Simulation summary

- R-3m RbLaO2(0001) on a P63/mmc WS2(0001) substrate: r2SCAN+rVV10 with HSE06 band edges valence band offset of RbLaO2 with respect to WS2 0.513 eV, conduction band offset of RbLaO2 with respect to WS2 3.75 eV
- F-43m BN(111)A on Cmcm Ca3VN3(010), fit 4: r2SCAN+rVV10 with HSE06 band edges valence band offset of BN with respect to Ca3VN3 -2.61 eV, conduction band offset of BN with respect to Ca3VN3 1.28 eV
- P6/mmm YSi2(11-20)/Fm-3m Au(100) interface, lattice match 2: r2SCAN+rVV10 work of separation W_sep 2.19 J m⁻², d_min (film–substrate) 2.39 angstrom, work function of YSi2 minus that of Au -1.36 eV
- C2/m Sr2Ru3O10(100)/Fm-3m Al(111) interface: r2SCAN+rVV10 work of separation W_sep 3.14 J m⁻², d_min (film–substrate) 1.73 angstrom, work function of Sr2Ru3O10 minus that of Al 0.00276 eV
- P63/mmc V2AlC(0001)/I-42d CuGaS2(103) Schottky contact, lattice match 2: r2SCAN+rVV10 with HSE06 band edges (remark: this method failed a lab check: a barrier's change between two metals on one substrate) electron injection barrier 1.16 eV, hole injection barrier 1.02 eV
- Fm-3m Au(111) on P3121 GeO2(10-11): r2SCAN+rVV10 d_min (film–substrate) 2.15 angstrom
- P-6m2 WN(0001)/R-3m Sr3V2O8(0001) interface: r2SCAN+rVV10 d_min (film–substrate) 2.13 angstrom, interface dipole Δ 4.72 eV
- Fm-3m Rh(110)/Pna21 BeSiN2(010) interface: r2SCAN+rVV10 (remark: this method failed a lab check: work of separation) work of separation W_sep 2.47 J m⁻²
- Mg3Ga2Se6 in R3: HSE06 with spin-orbit coupling where it matters, over all directions electron effective mass m* 0.27 mₑ
- P-6m2 NbN(10-10)/P42/mnm GeO2(100) interface: r2SCAN+rVV10 (remark: this method failed a lab check: work of separation) work of separation W_sep 1.15 J m⁻²
- a-Al2O3 with an AuNi overlayer: r²SCAN (remark: a learned potential made the glass; this method failed a lab check: effective work function on HfO₂) EWF 4.85 eV
- I4/mmm In(101)/P63/mmc Ru(10-10) interface, lattice match 3: r2SCAN+rVV10 work of separation W_sep 3.08 J m⁻², d_min (film–substrate) 2.62 angstrom, work function of In minus that of Ru -0.929 eV